DFT results

LuF3 (Pm-3m, No. 221), +1.2% uniaxial strain along [001] | MACE-MPA-0 (machine-learned potential) | strain energy per atom 1.679 meV/atom | axial stress under uniaxial loading (tensile positive) 2.301 GPa
ZnCd2PbSe4 (Cm, No. 8), +1.6% biaxial strain in the (010) plane | r2SCAN | cell volume per atom 29.4 Å^3/atom